Calculated properties

- monoclinic Mn$_{2}$TaO$_{3}$F$_{3}$ [P2$_{1}$, no. 4]: r2SCAN+U formation energy per atom -2.92 eV atom⁻¹
- tetragonal RbFe$_{2}$P$_{4}$ (rubidium iron phosphide) [I4/mmm, no. 139]: r2SCAN formation energy per atom -0.27 eV atom⁻¹